PBEsol+D3 predicts that HgZnSeS (R3m) (4 + 4 superlattice) has a volume per atom of 24 Å3/atom.
DFT (LDA) predicts that Ag4 Se4 Ti1 (No. 121) has a computed band-gap energy of 1.1 eV.
PW91 predicts that TaNbAsP (Imm2) (remark: doubtful: it includes the strain energy of another functional's geometry) has an E_f of -0.8 eV per atom.
PET-OMAD-S (machine-learned potential) predicts that Mo1 W3 (No. 10) has an E_f of 0.0 eV per atom.
DFT (LDA) gives C1 Hf3 N1 (No. 155) an average DOS within approximately ±0.4 eV of the Fermi level of 0.557 states/eV per atom.
DFT-PBEsol gives Cd1 Mg1 S4 Zn2 (No. 156) (1 + 1 superlattice) a volume per atom of 21 Å3/atom.
PET-OMAD-S (machine-learned potential) gives Ag1 Al1 S1 Se1 (No. 24) (1 + 1 superlattice) a volume per atom of 22 Å3/atom.
PET-OMAD-S (machine-learned potential) predicts that Cd4 S2 Se1 Te1 (No. 121) has an E_f of -0.5 eV per atom.
r2SCAN+D3(BJ) gives Be2 Br3 Cl1 (No. 8) a computed band-gap energy of 6.1 eV.
DFT-r2SCAN gives As2 La1 Rh2 Y1 (No. 25) (2 + 2 superlattice) a crystal density of 7.693 g cm⁻³, a mean nearest-neighbor separation of 2.657 angstrom, a unit cell dimension a of 4.096 angstrom, a cell length b of 4.105 angstrom, a c-axis length of 14.98 angstrom and an average nearest-neighbor distance around La (CN = 12) of 3.204 angstrom.
DFT (LDA) gives an isolated sheet of S2 Sn1 (two layers, turned 180°, S over S) a computed band-gap energy of 1.3 eV.
DFT (LDA) gives an isolated sheet of Bi1 Sb1 Te3 (two layers, turned 180°, Te over Te) an electron affinity (EA) of 4.6 eV.
PBE+D3(BJ) gives a sheet of InGaS2 (two layers, parallel, S over Ga) (remark: doubtful) an electron affinity (EA) of 4.3 eV.
WC predicts that Fe2PdNi (P4/mmm) has an average DOS within approximately ±0.4 eV of the Fermi level of 0.753 states/eV per atom, a DOS spin polarization near EF of -39.97 % and a highest spin moment of any atom of 2.773 Bohr magnetons.
BLYP predicts that Cr1 Fe1 N2 (No. 156) has a computed band-gap energy of 0.0 eV.
PET-OMat-S (machine-learned potential) predicts that Mn6AgZnCN (P4mm) (1 + 1 superlattice) has an E_f of -0.1 eV per atom.